- freestanding (100) film of cubic-phase CeO2 (fluorite, space group Fm-3m) with a thickness of 6 cation layers, with 4 adsorbed H2O per face in a 29 Å² surface unit cell: r2SCAN+rVV10 (remark: not checked against measurements) average nearest-neighbour bond length in cation plane 1 counted inwards from the surface (mean of upper and lower faces) 2.356 Å, average nearest-neighbour bond length in cation plane 2 counted inwards from the surface (mean of upper and lower faces) 2.347 Å, average nearest-neighbour bond length in cation plane 3 counted inwards from the surface (mean of upper and lower faces) 2.350 Å
- free-standing HfO2 slab (parent phase: polar orthorhombic Pca21, orientation: (001), cation layers: 2), polar axis: c, positive face: 1 F⁻ added per cell, negative face: 1 × (O → F) per cell, cell area: 26 Å², face labels: by as-cut polarization: r2SCAN+rVV10 (remark: not checked against measurements; the film left that phase as it relaxed, and what it became depends on the search) ⟨d_bond⟩ in cation layer 1 from the P+ face 2.029 Å, ⟨d_bond⟩ in cation layer 2 from the P+ face 2.080 Å
- unsupported (10-10) slab of corundum-type α-Al2O3 (space group R-3c) containing 6 cation layers, 4.8 x 4.8 x 13.0 Å reference cell for hkl, uncovered surfaces: r2SCAN+rVV10 (remark: not checked against measurements) average nearest-neighbour bond length in cation plane 1 counted inwards from the surface (mean of upper and lower faces) 1.786 Å, average nearest-neighbour bond length in cation plane 2 counted inwards from the surface (mean of upper and lower faces) 1.889 Å, average nearest-neighbour bond length in cation plane 3 counted inwards from the surface (mean of upper and lower faces) 1.883 Å
- free-standing ZrO2 slab (parent phase: polar orthorhombic Pca21, orientation: (111), cation layers: 8), polar along c, each face carrying 4 H2O per 46 Å² cell, with 1 H⁺ fewer on the positive face and 1 more on the negative face: r2SCAN+rVV10 (remark: not checked against measurements) ⟨d_bond⟩ in cation layer 1 from the P+ face 2.170 Å, ⟨d_bond⟩ in cation layer 2 from the P+ face 2.150 Å, ⟨d_bond⟩ in cation layer 3 from the P+ face 2.149 Å, ⟨d_bond⟩ in cation layer 4 from the P+ face 2.148 Å, ⟨d_bond⟩ in cation layer 5 from the P+ face 2.148 Å, ⟨d_bond⟩ in cation layer 6 from the P+ face 2.148 Å
- free-standing (-201) nanosheet of β-Ga2O3 (C2/m) containing 6 layers of cations, indexed on a 12.2 × 3.0 × 5.8 Å cell, 2×1 cell, with 2 × (O replaced by 2 F) on each face per 45 Å² cell: r2SCAN+rVV10 (remark: not checked against measurements) average nearest-neighbour bond length in cation plane 1 counted inwards from the surface (mean of upper and lower faces) 1.956 Å, average nearest-neighbour bond length in cation plane 2 counted inwards from the surface (mean of upper and lower faces) 1.911 Å, average nearest-neighbour bond length in cation plane 3 counted inwards from the surface (mean of upper and lower faces) 1.934 Å
- isolated AlN(11-20) slab of 10 cation planes built from the P6_3mc wurtzite phase, with 3 adsorbed H2O per face in a 27 Å² surface unit cell: r2SCAN+rVV10 (remark: not checked against measurements) average nearest-neighbour bond length in cation plane 1 counted inwards from the surface (mean of upper and lower faces) 1.795 Å, average nearest-neighbour bond length in cation plane 2 counted inwards from the surface (mean of upper and lower faces) 1.850 Å, average nearest-neighbour bond length in cation plane 3 counted inwards from the surface (mean of upper and lower faces) 1.883 Å, average nearest-neighbour bond length in cation plane 4 counted inwards from the surface (mean of upper and lower faces) 1.889 Å, average nearest-neighbour bond length in cation plane 5 counted inwards from the surface (mean of upper and lower faces) 1.887 Å
- m-Hf0.5Zr0.5O2 (-101) slab in vacuum (P21/c, 8 cation layers), hafnium and zirconium occupying alternate planes, 1 HCl added to each face of the 35 Å² cell: r2SCAN+rVV10 (remark: not checked against measurements) average nearest-neighbour bond length in cation plane 1 counted inwards from the surface (mean of upper and lower faces) 2.138 Å, average nearest-neighbour bond length in cation plane 2 counted inwards from the surface (mean of upper and lower faces) 2.133 Å, average nearest-neighbour bond length in cation plane 3 counted inwards from the surface (mean of upper and lower faces) 2.135 Å, average nearest-neighbour bond length in cation plane 4 counted inwards from the surface (mean of upper and lower faces) 2.134 Å
- free-standing rutile (P42/mnm) TiO2(001) slab with 10 cation layers, uncapped, lattice free to relax in plane, pre-relaxation areas: r2SCAN+rVV10 (remark: not checked against measurements) average nearest-neighbour bond length in cation plane 1 counted inwards from the surface (mean of upper and lower faces) 1.819 Å, average nearest-neighbour bond length in cation plane 2 counted inwards from the surface (mean of upper and lower faces) 1.922 Å, average nearest-neighbour bond length in cation plane 3 counted inwards from the surface (mean of upper and lower faces) 1.918 Å, average nearest-neighbour bond length in cation plane 4 counted inwards from the surface (mean of upper and lower faces) 1.933 Å, average nearest-neighbour bond length in cation plane 5 counted inwards from the surface (mean of upper and lower faces) 1.933 Å
- unsupported (001) nanosheet of 8 cation layers taken from the Pbcn polymorph of GeO2 (isostructural with α-PbO2), 4.3 x 5.3 x 4.8 Å reference cell for hkl, uncovered surfaces: r2SCAN+rVV10 (remark: not checked against measurements) average nearest-neighbour bond length in cation plane 1 counted inwards from the surface (mean of upper and lower faces) 1.780 Å, average nearest-neighbour bond length in cation plane 2 counted inwards from the surface (mean of upper and lower faces) 1.883 Å, average nearest-neighbour bond length in cation plane 3 counted inwards from the surface (mean of upper and lower faces) 1.889 Å, average nearest-neighbour bond length in cation plane 4 counted inwards from the surface (mean of upper and lower faces) 1.891 Å
- isolated GaN(11-20) slab of 10 cation planes built from the P6_3mc wurtzite phase, uncapped, lattice free to relax in plane, pre-relaxation areas: r2SCAN+rVV10 (remark: not checked against measurements) average nearest-neighbour bond length in cation plane 1 counted inwards from the surface (mean of upper and lower faces) 1.869 Å, average nearest-neighbour bond length in cation plane 2 counted inwards from the surface (mean of upper and lower faces) 1.947 Å, average nearest-neighbour bond length in cation plane 3 counted inwards from the surface (mean of upper and lower faces) 1.957 Å, average nearest-neighbour bond length in cation plane 4 counted inwards from the surface (mean of upper and lower faces) 1.950 Å, average nearest-neighbour bond length in cation plane 5 counted inwards from the surface (mean of upper and lower faces) 1.951 Å
- isolated ZnO(0001) slab of 6 cation planes built from the P6_3mc wurtzite phase, bare, faces named by its polarization as cut: r2SCAN+rVV10 (remark: not checked against measurements; the film left that phase as it relaxed, and what it became depends on the search) ⟨d_bond⟩ in cation layer 1 from the P+ face 1.873 Å, ⟨d_bond⟩ in cation layer 2 from the P+ face 1.875 Å, ⟨d_bond⟩ in cation layer 3 from the P+ face 1.876 Å, ⟨d_bond⟩ in cation layer 4 from the P+ face 1.876 Å, ⟨d_bond⟩ in cation layer 5 from the P+ face 1.875 Å, ⟨d_bond⟩ in cation layer 6 from the P+ face 1.873 Å
- free-standing rutile (P42/mnm) SnO2(110) slab with 8 cation layers, bare surfaces: r2SCAN+rVV10 (remark: not checked against measurements) average nearest-neighbour bond length in cation plane 1 counted inwards from the surface (mean of upper and lower faces) 2.051 Å, average nearest-neighbour bond length in cation plane 2 counted inwards from the surface (mean of upper and lower faces) 2.061 Å, average nearest-neighbour bond length in cation plane 3 counted inwards from the surface (mean of upper and lower faces) 2.061 Å, average nearest-neighbour bond length in cation plane 4 counted inwards from the surface (mean of upper and lower faces) 2.061 Å